Calculated properties

| Formula | Functional | Remark | Result |
|---|---|---|---|
| W single atom + V_Se(top) + V_Se(bottom), same column, in free-standing 1H-MoSe₂ monolayer | rev-vdW-DF2 on r²SCAN+rVV10 geometries | not checked against measurements; leaving the opening costs more | energy barrier for passing through the monolayer from the landing site 2.28 eV |
| one Au atom on free-standing monolayer 1H-TaS2 with one Ta vacancy | r²SCAN+rVV10 on rev-vdW-DF2 geometries | not checked against measurements; a trap on the path costs more to leave; leaving the opening costs more; noisy, as this method makes the sheet falsely magnetic | energy barrier for passing through the monolayer from the landing site 0.22 eV |
| one W atom on free-standing pristine monolayer h-BN, at 2% biaxial tension | r²SCAN+rVV10 | not checked against measurements; the top is a crossing of two electronic states; assumes that the spin changes freely | energy barrier for passing through the monolayer from the landing site 4.11 eV |
| single nickel adatom on suspended monolayer WSe₂ (1H polytype) without defects | r²SCAN+rVV10 | not checked against measurements | energy barrier for passing through the monolayer from the landing site 1.43 eV |
| one Pd atom on defect-free freestanding single-layer 1T-PtS₂ | RPBE on r²SCAN+rVV10 geometries | not checked against measurements | energy barrier for passing through the monolayer from the landing site 3.71 eV |
| one Nb atom on free-standing monolayer h-BN with a six-atom hole (one ring) whose 6 rim atoms each carry one H | HSE06+rVV10 on r²SCAN+rVV10 geometries | not checked against measurements | energy barrier for passing through the monolayer from the landing site 0.38 eV; through-plane migration barrier across the sheet from the deepest site 0.60 eV |
| one Cr atom on defect-free freestanding single-layer 1T-HfSe₂ | r²SCAN+rVV10 | not checked against measurements; may not be converged | energy barrier for passing through the monolayer from the landing site 2.76 eV |
| single K atom on freestanding 1T-HfS₂ monolayer with two S vacancies at nearest sites on opposite faces | rev-vdW-DF2 on r²SCAN+rVV10 geometries | not checked against measurements | energy barrier for passing through the monolayer from the landing site 2.68 eV |
| one Ti atom on free-standing monolayer 1H-WSe2 with a vacancy of one W and three of its Se neighbours (cut from the upper face) | r²SCAN+rVV10 | not checked against measurements; assumes that the spin changes freely; leaving the opening costs more | Ea for penetration of the sheet from above, from the landing site 0.11 eV; out-of-plane diffusion barrier across the sheet from the bottom side, from the landing site 0.00 eV |
| Cr single atom on a free-standing 1H-MoTe₂ monolayer with a single O-for-Te substitution in the top Te layer | RPBE on r²SCAN+rVV10 geometries | not checked against measurements; a trap on the path costs more to leave; assumes that the spin changes freely | Ea for penetration of the sheet from above, from the landing site 1.07 eV; out-of-plane diffusion barrier across the sheet from the bottom side, from the landing site 0.84 eV |
| single Al atom on suspended 1H-MoS₂ monolayer with a 21.8° 5-7 tilt grain boundary having Mo-Mo bonds | rev-vdW-DF2 on r²SCAN+rVV10 geometries | not checked against measurements; the top is a crossing of two electronic states; a trap on the path costs more to leave; assumes that the spin changes freely; leaving the opening costs more; this method shows no barrier at that structure | energy barrier for passing through the monolayer from the landing site -0.06 eV |
| Pt adatom on free-standing h-BN monolayer containing a four-atom nanopore (one N and its three nearest neighbours) with O in place of its 6 rim atoms | rev-vdW-DF2 on r²SCAN+rVV10 geometries | not checked against measurements | energy barrier for passing through the monolayer from the landing site 0.79 eV |